PBEsol (partly with r2SCAN force constants) + T-matrix gives P on Ga's site in β-Ga2O3 [C2/m] (tetrahedral Ga site, charge +2) (remark: not checked against measurements; the defect's scattering is probably a little low; a charged defect's resonance can depend on the cell's size) a lowest resonance frequency in phonon scattering from the phase shifts, including broad resonances of 3.6 THz.
LAK ΔSCF on r2SCAN geometries predicts that the O atom (of those within 4 Å) whose 1s level changes most at interstitial H (charge -1) in amorphous In-Ga-Zn-O (In:Ga:Zn = 2:1:3) (remark: not checked against measurements; a learned potential made the glass; without the cell's charged background, about 0.2 eV higher per unit of positive charge; some sites aren't minima in HSE06; some sites include a lasting rearrangement of the glass; most sites probably have a lower form) has a mean shift in O 1s core-electron binding energy (ΔCEBE) across 28 sites, measured from the oxygen average in the defect-free film of -0.32 eV, an O 1s core-level binding energy shift relative to the O average in the defect-free film (minimum over 28 sites) of -0.97 eV, an O 1s BE shift vs. the defect-free film's O mean (highest of 28 sites) of 0.46 eV, a mean O 1s binding-energy shift of the 3 sites coordinated by 1 Ga and 3 Zn, referenced to the mean for O in the defect-free film of -0.21 eV, a mean O 1s binding-energy shift of the 3 sites coordinated by 2 In and 1 Ga, referenced to the mean for O in the defect-free film of -0.64 eV and a mean O 1s binding-energy shift of the 3 sites coordinated by 2 In and 1 Zn, referenced to the mean for O in the defect-free film of -0.64 eV.
HSE06 predicts that substitutional Si on the Zr site complexed with substitutional N on the O site in monoclinic ZrO₂ (in its lowest form at each charge) (remark: not checked against measurements) has a V_rel (q = +2, EF = VBM) of 2.9 Å^3 and a relaxation volume (charge state +2, electron reservoir at the CBM) of 1.7 Å^3.
HSE06 on r2SCAN geometries gives an In atom (bonded to 5 O and 1 H; to 5 O without the defect; 1.83 Å from the defect) at interstitial H (charge -1; as H on metal; nearest metals In at 1.7 Å, In at 1.8 Å, In at 2.7 Å, Zn at 3.4 Å and Zn at 3.6 Å) in amorphous In-Zn mixed oxide with a molar In-to-Zn ratio of 5:1 (remark: such values missed their lab check, which had only other elements; a learned potential made the glass; usually not the lowest form at this charge) a ¹¹⁵In quadrupolar coupling constant C_Q of 216 MHz.
HSE06 gives Mn on W's site in WO3 [P21/c] a shortest Mn–O separation, defect charge +1 of 1.77 angstrom, an off-center displacement of Mn (charge state +1) of 0.52 angstrom, a shortest Mn–O separation, defect charge -2 of 1.76 angstrom, an off-center displacement of Mn (charge state -2) of 0.08 angstrom, a shortest Mn–O separation, defect charge -4 of 1.87 angstrom and an off-center displacement of Mn (charge state -4) of 0.18 angstrom.
HSE06 at r2SCAN's lattice gives substitutional Li on the Zn site complexed with substitutional Li on the Zn site in zinc-blende ZnSe [F4̄3m] (charge 0, Cs symmetry) an average Li–Se bond length over 2 neighbors, defect's Li with the shorter nearest-Se distance, 64-site supercell, single k-point of 2.360 angstrom and a mean distance from Li to 3 Se neighbours for the defect's Li with the longer distance to its nearest Se, 64-site cell, one k-point of 2.424 angstrom.
r2SCAN+rVV10 predicts that Si(111), with one F on each top Si atom, after adsorbing 5.2 F per nm² (1.15 nm² cell) (remark: a rebuilt layer, which a real surface needn't reach; from a provisional projection) has a mean F-Si ICOHP for added F bonded to 1 Si of -8.38 eV and an average covalent bond order ICOBI between F and Si for newly added F bonded to 1 Si of 0.66.
rev-vdW-DF2 predicts that an ordered monolayer of the alkyne C20H38 (Ge-H* + R-C≡CH → Ge-CH=CHR*, R = octadecyl) on Ge(111), with one H on each top Ge atom (3.61 molecules per nm², 1 per cell) (remark: this kind of calculation missed its lab check; such changes were mostly too negative) has a coating-induced vacuum level shift without band bending of -0.86 eV.
RPBE on r2SCAN geometries predicts that an extra Pt atom in amorphous W39Si23N38 (relaxed from the largest voids, mean over sites) (remark: not checked against measurements; a learned potential made the glass) has an incorporation energy with respect to bulk Pt of 0.20 eV.
harmonic transition-state theory on rev-vdW-DF2 gives the reaction Ti(N(CH3)2)2Cl2* → Ti(N(CH3)2)Cl2* + N(CH3)2* on Al-terminated γ-TiAl(110) precovered with 7.3 Cl per nm² (1.37 nm² cell) (remark: this method missed its lab check on clean surfaces' barriers; the layer has a lower arrangement that the search missed; the surface itself rearranges; counts from the reactant's rearranged layer; the top may be too high, as its layer is in a higher form than the reactant's; the search may have missed a lower arrangement of the layer; may include a further rebuilding of the surface; the layer is metastable; any barrier to entering the layer is left out; may be too fast, as any rise to the separated fragments isn't counted) a log10 of the probability of reaction per impinging gas molecule at 300 °C, provided the layer does not block it of -8.2.
RPBE-D3//r2SCAN+rVV10 predicts that CH₄ on mixed Cl/NH-terminated β-Si₃N₄(0001), 6.0 Cl and 6.0 NH per nm² (coverage 0.67 per nm², intact) (remark: not checked against measurements) has an adsorption energy E_ads (negative = exothermic) of -0.13 eV.
r2SCAN+rVV10 gives the reaction PH3(g) → PH2* + H* (dissociative adsorption; PH2 goes to the In rest atom and H to the In adatom) at an adatom and the nearest rest atom (bare In and bare In) on clean In-adatom InN(0001)-(2×2) surface (1.30 nm² cell) (remark: its electronic state is in doubt) a zero-point energy correction to the transition-state energy relative to the separated reactants of -0.07 eV and a ZPE(product) − ZPE(separated reactants) of -0.01 eV.
r2SCAN on HSE06 geometries gives substitutional Mo on the Al site in 2H-AlN (charge +2, spin 1/2, about Cs symmetry, nucleus: Al with 4 N at 1.86 to 1.96 Å, 3.08 Å from the atom with the most spin, mean of 2 alike) (remark: the isotropic part lacks core polarization) a ²⁷Al isotropic hyperfine coupling constant of 25.3 MHz and an axial part b of the aluminum-27 hyperfine interaction (A∥ = A_iso + 2b) of 1.76 MHz.
binary-encounter-Bethe (BEB) theory on Hartree-Fock orbitals with an ωB97M-V threshold gives gaseous LaCl3(py) (name: trichloro(pyridine)lanthanum) (remark: not checked against measurements) a total ionization cross section at an incident electron energy of 12 eV of 0.848 Å², a total ionization cross section at an incident electron energy of 15 eV of 4.46 Å², a total ionization cross section at an incident electron energy of 20 eV of 10.1 Å², a total ionization cross section at an incident electron energy of 30 eV of 17.8 Å², a total ionization cross section at an incident electron energy of 50 eV of 24.5 Å² and a total ionization cross section at an incident electron energy of 70 eV of 25.8 Å².
LAK on r2SCAN geometries gives an O atom (bonded to 2 Ga and 2 Zn; to 1 Ga and 2 Zn without the defect; 3.30 Å from the defect) at interstitial H (charge +1; as a hydroxyl; nearest metals Ga at 2.3 Å, In at 2.5 Å, In at 2.5 Å, Ga at 2.6 Å and Ga at 2.8 Å) in amorphous In-Ga-Zn-O (In:Ga:Zn = 1:4:1) (remark: such values missed their lab check; a learned potential made the glass; the sign means little, as η is near 1) a ¹⁷O quadrupolar coupling constant C_Q of -3.16 MHz.
r2SCAN+rVV10 gives a surface O atom (bonded to H and Si, and to Ga of the adsorbate; donating an H bond to O; level with the adsorbate-free surface's top heavy atom) beside intact adsorbed Ga(iPr)3 on α-cristobalite SiO2(101) with 4.9 single silanols per nm² (coverage 0.61 per nm²) a length of the O–H bond of 0.97 angstrom, a length of the O–Si bond of 1.64 angstrom, a substrate–adsorbate bond distance d(O–Ga) of 2.19 angstrom and a H···A contact length of the donated hydrogen bond (A = O) of 2.18 angstrom.
r2SCAN gives substitutional vanadium on the Si site complexed with substitutional Ga on the Si site in 4H-SiC [P6₃mc] (on the hexagonal site of Si and the quasi-cubic site of Si, net spin 1 μB at charge -1 and 2 μB at charge -2) (remark: the pair isn't bound at some charges; such values missed their lab check) an emission bandwidth at 0 K for hole capture by a center of charge -2 of 0.40 eV.
r2SCAN+rVV10 gives one Cl2 molecule in vitreous GeSe₂ (at one cell's lowest site, centred 3.35 Å from the nearest atom of the undisturbed glass, closest contact Cl to Se 2.66 Å) (remark: not checked against measurements; a learned potential made the glass; for the intact gas, which may also react with the glass; the gas is partly an ion, which semilocal DFT favours) a solution energy (relative to the free gas, negative if bound) of -0.50 eV and a ZPE correction to the solution energy of 0.02 eV.
HSE06 on r2SCAN geometries gives an O atom (bonded to 2 In and 1 Ga; 3.74 Å from the defect) at an O vacancy holding one H (charge -1; as H on metal; the missing O was bonded to 2 In and 1 Ga; nearest metals Ga at 1.5 Å, In at 1.8 Å, In at 2.3 Å, Ga at 3.0 Å and Ga at 3.3 Å) in amorphous In-Ga mixed oxide with a molar In-to-Ga ratio of 1:1 (remark: such values missed their lab check; a learned potential made the glass; it may ionize in a larger cell; metals trap two of the electrons, and in HSE06 such forms are almost never as stable as charge +1) a ¹⁷O quadrupolar coupling constant C_Q of 6.15 MHz.
CCSD(T)//ωB97X-D3(BJ) gives the gas-phase dissociative ionization e⁻ + TaF4(SMe) → TaF4 + SMe⁺ (rearranged) + 2 e⁻ (remark: not checked against measurements) a minimum energy thermochemically required for the reaction at 0 K of 11.16 eV.
ωB97M-V/SMD//B3LYP-D4 predicts that HF attack on a Si(OH)₃-OSi(OH)₃ cluster representing SiO₂ with Si–O bond rupture in aqueous medium (4 further explicit waters, etchant at 1 mol/L, associative path) (remark: this method missed its lab check) has an Eel(product complex) − Eel(separated reactants) of -72.8 kJ/mol.
RPBE//rev-vdW-DF2 gives the reaction Ti(N(CH3)2)2Cl* → Ti(N(CH3)2)Cl* + N(CH3)2* on Si/Ti-terminated Ti5Si3(0001) (remark: the program warned about an electronic state) an activation energy from the adsorbed reactant of 0.49 eV.
HSE06 on r2SCAN geometries predicts that an O atom (bonded to 2 In and 1 Ga; 3.41 Å from the defect) at an O vacancy (charge +2; the missing O was bonded to 1 In and 2 Ga; nearest metals Ga at 2.1 Å, In at 2.3 Å, Ga at 3.1 Å, Ga at 3.5 Å and In at 3.6 Å) in amorphous In-Ga mixed oxide with a molar In-to-Ga ratio of 1:5 (remark: such values missed their lab check; a learned potential made the glass) has a ¹⁷O quadrupolar coupling constant C_Q of 6.49 MHz.
r2SCAN predicts that W in an interstitial position in cubic ZnS (remark: the spin is unsure; a lower state may be missing) has a μ_W in the PAW sphere at defect charge state q = +2 of 1.52 μB, a μ_W in the PAW sphere at defect charge state q = +1 of 0.78 μB and a μ_W in the PAW sphere at defect charge state q = -1 of 2.05 μB.
LAK on r2SCAN geometries gives a Zn atom (bonded to 4 O; 2.68 Å from the defect) at interstitial H (charge -1; as a hydroxyl; nearest metals Zn at 2.2 Å, In at 2.3 Å, In at 2.4 Å, In at 2.6 Å and Zn at 2.7 Å) in amorphous In-Zn oxide (In:Zn = 2:1) (remark: such values missed their lab check; a learned potential made the glass; it may ionize in a larger cell; metals trap two of the electrons, and in HSE06 such forms are almost never as stable as charge +1; includes a lasting rearrangement of the glass) a C_Q (e²qQ/h) of ⁶⁷Zn of -26.0 MHz.
r2SCAN with HSE06 band edges gives substitutional Ca on the Zr site in ordered Hf₀.₅Zr₀.₅O₂ [P2₁] (an ordered alloy) (remark: a further charge may be stable) an upper limit of the stable charge-state range of 0.00 e and a q_min (lowest stable charge state) of -2 e.
transition-state theory on r2SCAN+rVV10 gives the reaction Al-O + H2 → Al-H + H-O of one molecule with one Al-O bond in vitreous Al₃O₃N (at one 1.76 Å bond picked as typical, with the attacked Al bonded to 2 O and 2 N, and the leaving O to 3 Al at angles of 93° and 137° to the bond) (remark: not checked against measurements; a learned potential made the glass; other bonds change too; the attacked bond doesn't fully break; no tunnelling or back reaction) a log10 of the attempt frequency in s⁻¹ at 25 °C, including the zero-point energy factor of 13.4, a log10 of the attempt frequency in s⁻¹ at 400 °C, including the zero-point energy factor of 13.1 and a log10 of the attempt frequency in s⁻¹ at 900 °C, including the zero-point energy factor of 12.9.
ωB97X-D3(BJ) gives gaseous Cu(nacnac)(N2)⁺ (doublet, cation of: (N,N'-dimethyl-2,4-pentanediiminato)(dinitrogen)copper) a net atomic charge of copper in the Hirshfeld scheme of 0.42 e, a Hirshfeld charge on the N,N'-dimethyl-2,4-pentanediiminato ligand of 0.50 e, a summed Hirshfeld atomic charges of the N₂ ligand of 0.08 e, an unpaired spin population on copper from Hirshfeld analysis of 0.03, a Hirshfeld spin population on the N,N'-dimethyl-2,4-pentanediiminato ligand of 0.96 and a Hirshfeld spin population on the dinitrogen ligand of 0.00.
PW6B95-D3(BJ)//ωB97X-D3(BJ) predicts that the gas-phase ligand exchange WH2Cp2 + Al(C2H5)3 → WH(C2H5)Cp2 + AlH(C2H5)2 (remark: not checked against measurements) has a ΔrH(298 K) of 59.6 kJ/mol.
DD-r2SCAN gives a substitutional O impurity complexed with a substitutional Be impurity in diamond (C) (in its lowest form at each charge) a lowest principal value of the force dipole tensor at defect charge q = -2, Fermi level at the top of the valence band (positive when it dilates the crystal) of 6.1 eV, an intermediate principal component of the defect elastic dipole in charge state -2, Fermi energy at the valence-band maximum, positive for a defect that expands the host of 8.2 eV and a largest principal elastic dipole component, q = -2, Fermi level referenced to and set at the VBM (positive sign for lattice dilation) of 40.5 eV.
HISS gives substitutional Ni on the Y site in C-type Y₂O₃ (on the Y site with 6 O neighbours at a mean 2.28 Å, net spin 0 μB at charge +1 and 1 μB at charge 0) (remark: this method missed its lab check) an ε(+/0) − Ev of 1.24 eV and an Ec − ε(+/0) of 5.18 eV.
transition-state theory with Eckart tunneling on ωB97M-V//ωB97X-D3(BJ) gives the gas-phase reaction Ru(acac)2(CO)2 + C6H5OH → Ru(OC6H5)(acac)(CO)2 + Hacac (second reactant: a molecular model of a phenolic hydroxyl; surface modeled: an oxidised carbon mask, or a resist; Hacac: acetylacetone (enol), acac: acetylacetonate) (remark: not checked against measurements; in ωB97M-V at 300 °C it's limited by the products' separation, so only an upper bound; the new group bends back onto the metal, which a surface may not allow) a base-10 logarithm of the high-pressure-limit probability of reaction per collision at 100 °C of -15.2, a base-10 logarithm of the high-pressure-limit probability of reaction per collision at 200 °C of -11.9, a base-10 logarithm of the high-pressure-limit probability of reaction per collision at 300 °C of -9.7 and a base-10 logarithm of the high-pressure-limit probability of reaction per collision at 400 °C of -8.2.